DFT results

Formula	Case	Theory	Remark	Result
beryllium-doped GaAlAs₂ (P-4m2) with [Be_Ga] = 1.4×10²¹ cm⁻³ (12.5% of that sublattice)	ordered alloy, neutral dopants in a periodic supercell, undoped r2SCAN lattice parameters, without SOC	r²SCAN	not checked against measurements	E_VBM − E_F (pristine host, rigid bands, equal hole concentration) 0.287 eV; N(E_F) of the undoped host with rigid bands at the same hole concentration 7.6e+21 per eV per cm³
GaAs (space group F-43m) doped with 6.9×10²⁰ cm⁻³ Mn occupying 3.12% of the Ga sublattice	without spin-orbit coupling, r2SCAN cell size and shape kept as before doping, periodically spaced neutral dopants, local point group -43m	LAK on r2SCAN geometries	not checked against measurements	hole Fermi energy (E_v − E_F) with the acceptors replaced by host atoms and their holes compensated by jellium 0.221 eV
CdTe (space group F-43m) doped with 2.3×10²⁰ cm⁻³ N occupying 1.56% of the Te sublattice	neutral dopant repeated periodically, cell clamped at the dopant-free r2SCAN+rVV10 lattice, SO coupling ignored	r²SCAN	not checked against measurements	height of the valence-band maximum (VBM) above the Fermi energy 0.074 eV; CBM position above E_F 1.162 eV
R3m γ-InSe with 3.12% As_Se (As concentration 5.3×10²⁰ cm⁻³)	bulk layered crystal, periodic neutral dopants, site beside 3 In (lower half of its layer, along z), undoped r2SCAN+rVV10 lattice, site symmetry 3m, no SOC	LAK on r2SCAN+rVV10 geometries	not checked against measurements; another form is close in energy, and other methods may prefer it	hole Fermi energy (E_v − E_F) with the acceptors replaced by host atoms and their holes compensated by jellium 0.309 eV
InSb (space group F-43m) doped with 2.3×10²⁰ cm⁻³ Zn occupying 1.56% of the In sublattice	neutral dopant repeated periodically, cell clamped at the dopant-free r2SCAN+rVV10 lattice, SO coupling ignored	LAK on r2SCAN geometries	not checked against measurements	hole Fermi energy (E_v − E_F) with the acceptors replaced by host atoms and their holes compensated by jellium 0.126 eV
Si (Fd-3m) with In on 0.781% of the Si sites (3.9×10²⁰ cm⁻³)	periodic array of neutral dopants, at the undoped r2SCAN lattice, no spin-orbit coupling	HSE06 on r2SCAN geometries	not checked against measurements	hole Fermi energy (E_v − E_F) with the acceptors replaced by host atoms and their holes compensated by jellium 0.165 eV
C-doped GaP (F-43m, 6.25% of P sites substituted, 1.5×10²¹ cm⁻³)	non-SOC calculation, ordered array of neutral impurities, host at its undoped r2SCAN lattice constants	HSE06 on r2SCAN geometries	not checked against measurements	E_VBM − E_F (pristine host, rigid bands, equal hole concentration) 0.341 eV; N(E_F) of the undoped host with rigid bands at the same hole concentration 7.1e+21 per eV per cm³
GaSb (space group F-43m) doped with 5.5×10²⁰ cm⁻³ C occupying 3.12% of the Sb sublattice	neutral dopant repeated periodically, cell clamped at the dopant-free r2SCAN+rVV10 lattice, SO coupling ignored	TASK on r2SCAN geometries	not checked against measurements	height of the valence-band maximum (VBM) above the Fermi energy 0.243 eV
BAs (space group F-43m) doped with 5.7×10²⁰ cm⁻³ Zn occupying 1.56% of the B sublattice	non-SOC calculation, ordered array of neutral impurities, host at its undoped r2SCAN lattice constants	TASK on r2SCAN geometries	not checked against measurements	hole Fermi energy (E_v − E_F) with the acceptors replaced by host atoms and their holes compensated by jellium 0.285 eV
AlP (F-43m) with Zn on 1.56% of the Al sites (3.8×10²⁰ cm⁻³)	periodic array of neutral dopants, at the undoped r2SCAN lattice, no spin-orbit coupling	LAK on r2SCAN geometries	not checked against measurements	E_VBM − E_F (pristine host, rigid bands, equal hole concentration) 0.080 eV; N(E_F) of the undoped host with rigid bands at the same hole concentration 7e+21 per eV per cm³
Cd-doped AlAs (F-43m, 6.25% of Al sites substituted, 1.4×10²¹ cm⁻³)	non-SOC calculation, ordered array of neutral impurities, host at its undoped r2SCAN lattice constants	TASK on r2SCAN geometries	not checked against measurements	hole Fermi energy (E_v − E_F) with the acceptors replaced by host atoms and their holes compensated by jellium 0.231 eV
ZnTe (F-43m) with As on 1.56% of the Te sites (2.8×10²⁰ cm⁻³)	periodic array of neutral dopants, at the undoped r2SCAN+rVV10 lattice, no spin-orbit coupling	LAK on r2SCAN geometries	not checked against measurements	hole Fermi energy (E_v − E_F) with the acceptors replaced by host atoms and their holes compensated by jellium 0.102 eV
Zn-doped InAlP₂ (P-4m2, 3.12% of Al sites substituted, 3.4×10²⁰ cm⁻³)	ordered alloy, neutral dopants in a periodic supercell, undoped r2SCAN lattice parameters, without SOC	LAK on r2SCAN geometries	not checked against measurements	hole Fermi energy (E_v − E_F) with the acceptors replaced by host atoms and their holes compensated by jellium 0.141 eV
N_S-doped HfS₂ (P-3m1) at 1.04% site fraction, 3.1×10²⁰ N/cm³	layered bulk crystal, periodic neutral dopants, pristine r2SCAN+rVV10 cell, no SOC	r2SCAN on r2SCAN+rVV10 geometries	not checked against measurements	height of the valence-band maximum (VBM) above the Fermi energy 0.061 eV; CBM position above E_F 1.464 eV
γ-InSe (R3m) with P on 6.25% of the Se sites (1.1×10²¹ cm⁻³)	bulk layered crystal, periodic array of neutral dopants, site beside 3 In (in its layer's lower half, along z), at the undoped r2SCAN+rVV10 lattice, site symmetry 3m, no spin-orbit coupling	TASK on r2SCAN+rVV10 geometries	not checked against measurements; another form is close in energy, and other methods may prefer it	height of the valence-band maximum (VBM) above the Fermi energy 0.342 eV; CBM position above E_F 1.667 eV
CdTe (space group F-43m) doped with 9.0×10²⁰ cm⁻³ Cu occupying 6.25% of the Cd sublattice	neutral dopant repeated periodically, cell clamped at the dopant-free r2SCAN+rVV10 lattice, SO coupling ignored	LAK on r2SCAN geometries	not checked against measurements	height of the valence-band maximum (VBM) above the Fermi energy 0.149 eV; CBM position above E_F 1.398 eV